CoNiSi4 in P4/mmm by HSE06, intrinsic part, bands filled at 300 K => spin Hall conductivity in HSE06 72 ħ/e S/cm, spin Hall conductivity in HSE06 with the spin along its own flow 19 ħ/e S/cm